| crystal | case | method | remark | net spin on all the C atoms [electrons] | net spin on all the Cl atoms [electrons] | net spin on all the Si atoms [electrons] |
|---|---|---|---|---|---|---|
| 4H-SiC | vacancy–Cl complex (V_Si–Cl_C), 4H, charge state +2, S = 3/2, hexagonal Si and quasi-cubic C sites, approximately Cs symmetry | DD-PBE0 on HSE06 geometries | a state with opposed spins is lower; the ground state is unsure | 2.75 | 0.06 | 0.18 |